Computed values

1. monoclinic hafnium dioxide, interstitial Cu atom next to N at the O position, charge -1, spin 1/2, on the O site with 4 Hf at a mean 2.20 Å, about C1 symmetry, nucleus: Hf with 7 O at 2.09 to 2.24 Å and 1 Cu at 2.72 Å, 2.72 Å from the atom with the most spin: HSE (remark: hardly checked against measurements for such a metal; this charge is never the stable one; the orbital term is left out, and may be large; the isotropic part lacks core polarization) smallest-magnitude principal value of the ¹⁷⁷Hf hyperfine tensor 3.84 MHz, ¹⁷⁷Hf HFC principal value Aii (second largest in magnitude) -6.09 MHz, principal component of A(¹⁷⁷Hf) with the largest absolute value -8.87 MHz
2. HfZrO4 in Pc, Ga on Hf's site next to W on Hf's site, polar orthorhombic phase, Hf and Zr in alternate (001) planes, charge 0, spin 1/2, about C1 symmetry, nucleus: Hf with 7 O at 2.02 to 2.27 Å, 3.77 Å from the atom with the most spin: HSE (remark: hardly checked against measurements for such a metal; the isotropic part lacks core polarization) smallest-magnitude principal value of the ¹⁷⁷Hf hyperfine tensor 3.10 MHz, ¹⁷⁷Hf HFC principal value Aii (second largest in magnitude) 3.24 MHz, principal component of A(¹⁷⁷Hf) with the largest absolute value 4.19 MHz
3. hafnium(IV) silicate in I41/amd, O monovacancy next to B at the Si position, charge 0, spin 1/2, about Cs symmetry, nucleus: Hf with 7 O at 2.10 to 2.29 Å, 3.61 Å from the atom with the most spin: HSE (remark: hardly checked against measurements for such a metal; the orbital term is left out, and may be large; the isotropic part lacks core polarization) smallest-magnitude principal value of the ¹⁷⁷Hf hyperfine tensor 56.1 MHz, ¹⁷⁷Hf HFC principal value Aii (second largest in magnitude) 65.0 MHz, principal component of A(¹⁷⁷Hf) with the largest absolute value 87.8 MHz